CuPb₃ (Cmce), non-spin-polarized by r2SCAN+rVV10 => mass per unit volume 11.20 g/cm^3, atomisation energy per atom 3.25 eV/atom, DOS at EF 0.466 per eV per atom
NiWSiO₆ (P1) by r2SCAN+U => mass per unit volume 5.79 g/cm^3, energy relative to competing phases 41 meV/atom